First-principles data

| formula | space group | theory | calculated electronic band gap [eV] |
|---|---|---|---|
| PuSnBr6 | C2/m | HSE06 | 0.5 |